Simulation summary

Task: estimate the HSE06 hybrid DFT result for CsKPbF6 (space group P3m1) (remark: doubtful: the cell and its end members may not have kept one structure).
Answer: mixing energy relative to Cs2PbF6 and K2PbF6 in the P-3m1 structure 12.92 meV per atom